We ran DFT (r2SCAN) on an O atom (bonded to 1 In, 1 Ga and 1 Zn; 3.05 Å from the defect) at interstitial H (charge -1; as H on metal; nearest metals Ga at 1.8 Å, In at 1.9 Å, Ga at 2.7 Å, Zn at 3.0 Å and In at 3.1 Å) in amorphous InGaZnO4 (remark: such values missed their lab check; a learned potential made the glass; usually not the lowest form at this charge) and found that its ¹⁷O QCC (C_Q) is 6.15 MHz and its quadrupole asymmetry parameter η is 0.21.